Simulation summary

1. ZrAuIn2 in P4/mmm: HSE (remark: without LO-TO splitting) highest Γ-point phonon frequency 200 cm^-1
2. Rh4As4Te3S in Cm: r²SCAN (remark: without LO-TO splitting) highest Γ-point phonon frequency 297 cm^-1
3. GaAl3As3Sb in Cm, -1.5% (100) biaxial strain: GFN1-xTB (tight binding) (remark: without LO-TO splitting) highest Γ-point phonon frequency 369 cm^-1
4. HfRhNiSn in F-43m: HISS (remark: without LO-TO splitting) highest Γ-point phonon frequency 173 cm^-1
5. Sr2BiCl2 in I4/mmm: r²SCAN (remark: without LO-TO splitting) highest Γ-point phonon frequency 254 cm^-1
6. NbRh5 in Cmmm, -1.2% biaxial strain in the (001) plane: r²SCAN (remark: without LO-TO splitting) highest Γ-point phonon frequency 260 cm^-1
7. Nb3Cu in Cmmm: rev-vdW-DF2 (remark: without LO-TO splitting) highest Γ-point phonon frequency 226 cm^-1
8. ZnCdSSe in Cm, pressure: 0.5 GPa: GGA-PBEsol (remark: without LO-TO splitting) highest Γ-point phonon frequency 303 cm^-1
9. AgLaTe2 in R-3m: r²SCAN (remark: without LO-TO splitting) highest Γ-point phonon frequency 126 cm^-1
10. CsRbLi2TiSe4 in P2: r²SCAN (remark: without LO-TO splitting) highest Γ-point phonon frequency 422 cm^-1
11. Cu2InGaTe4 in I-42m, +1.5% biaxial strain in the (001) plane: r²SCAN (remark: without LO-TO splitting) highest Γ-point phonon frequency 208 cm^-1
12. Sr6CuN in C2/m: r²SCAN (remark: without LO-TO splitting) highest Γ-point phonon frequency 271 cm^-1
13. dipotassium hexafluorozirconate in P-31m: SevenNet-l3i5 (machine-learned potential) (remark: without LO-TO splitting) highest Γ-point phonon frequency 552 cm^-1
14. In4Se5S in Cm, under uniaxial strain of +2.4% in the [010] direction: PET-OMat-S+D3(BJ) (machine-learned potential) (remark: without LO-TO splitting) highest Γ-point phonon frequency 278 cm^-1
15. Cd6S5Se in R3m: r²SCAN (remark: without LO-TO splitting) highest Γ-point phonon frequency 294 cm^-1
16. In5PAs4 in Imm2: GFN1-xTB (tight binding) (remark: without LO-TO splitting) highest Γ-point phonon frequency 331 cm^-1